{"formula": "single Ti adatom on Au(111) with both in-plane lattice constants reduced by 1.5%", "xc": "r²SCAN+rVV10", "remark": "the adatom is metastable, as it's lower once it enters or rearranges the surface", "energy change on exchange with a top-layer atom [eV]": -1.594}
{"formula": "adsorbed Al monomer on Cu(100) stretched biaxially by 3%", "xc": "r²SCAN+rVV10", "energy change on exchange with a top-layer atom [eV]": -0.246}